Computed values

BaPd4Si12 (Im-3) by r2SCAN meta-GGA -> absorption cross section per unit volume of a small sphere in water from 400 to 700 nm 13 μm²/μm³, absorption cross section per unit volume of a small sphere in water from 700 to 1350 nm 5.3 μm²/μm³
La<sub>3</sub>Si<sub>2</sub>O<sub>8</sub>F (C2/c, No. 15) by r2SCAN meta-GGA -> electron effective mass 5.30 mₑ
Sr<sub>2</sub>WO<sub>5</sub> (Cmcm, No. 63) by r²SCAN shifted to the HSE06 gap -> refractive index n along [100] at λ = 589 nm 1.99, refractive index for 589 nm light polarised parallel to the b-axis 2.00, refractive index at 589 nm for light polarized along c 2.01
TiCu<sub>4</sub>ZnGa<sub>2</sub> (P4/mmm, No. 123) by r2SCAN meta-GGA -> 4s-projected electron count per Ga site in the occupied bands 1.3, Ga 4s-band center vs. E<sub>F</sub> (occupied states) -7.37 eV, 4p-projected electron count per Ga site in the occupied bands 3.1, Ga 4p-band center vs. E<sub>F</sub> (occupied states) -3.69 eV